Calculated properties

| Compound | Case | Method | Remark | Result |
|---|---|---|---|---|
| hydroxylated anatase TiO2(001), with 4.7 terminal OH per nm² | C atom (in C6H15O3Ti; bonded to 3 H and C; one of 4 alike) of the adsorbed product of the step O-Ti(OiPr)3* + H2O → O-Ti(OH)(OiPr)2* + iPrOH (earlier: Ti(OiPr)4 binds at O-H and loses OiPr as iPrOH), coverage 0.78 per nm² | r²SCAN ΔSCF on r²SCAN+rVV10 geometries | its lab check passed, but had no case like this; the real surface's full reconstruction is left out; the product may have lower forms | C 1s binding energy (referenced to the vacuum level of the adsorbate-free surface, calibrated to one measured line) 289.97 eV |
| pristine RuAl (110) facet | surface Al atom (bonded to 6 Ru and 3 Al, and to C and Co of the adsorbate; 0.1 Å below the adsorbate-free surface's top heavy atom) beside intact adsorbed dicobalt hexacarbonyl tert-butylacetylene, surface coverage 1.00 nm⁻² | RPBE ΔSCF on r²SCAN+rVV10 geometries | its lab check passed, but had no case like this; its calibration, in a metal, may not carry over; at best metastable, as a reacted form is lower | binding energy E_b of the aluminum 2p3/2 level with respect to the Fermi energy after calibration to one experimental line 72.09 eV |